Calculated properties

Formula  Symmetry  System  Theory  MLIP molecular adsorption energy of N₂ (MLIP-relaxed structures) [eV]
ScCoSi (scandium cobalt silicide)  #62  (101) facet  PET-MAD  -0.96
intermetallic Co₃Ni₂Al₅  #166  (112̄0) facet  PET-MAD  -0.34
intermetallic MgFeIr₂  #225  (110) facet  PET-MAD  -0.69
TaWB2  Pmmn  (001) surface  PET-MAD  -0.74
intermetallic Co₈Ir₁₅Zn₉  #156  (0001) facet  PET-MAD  -0.26
MnCo10Al9  I4/m  (210) surface  PET-MAD  -0.82
LaRu₂ZnP (lanthanum ruthenium zinc phosphide)  #129  (112) facet  PET-MAD  -0.85
La3Ru2Zn2P  I4/mmm  (001) surface  PET-MAD  -0.83